Computed values

With rev-vdW-DF2, we obtain for the reaction Ru(tmm)(CO)3* → Ru(CH2C(CH)CH2)(CO)3* + H* on Ru(0001) precovered with 3.1 tmm per nm² (1.59 nm² cell, tmm: trimethylenemethane) (remark: this method missed its lab check on clean surfaces' barriers; it binds differently on the clean surface) an E_TS(covered) − E_TS(clean), both relative to the gas phase of 3.62 eV.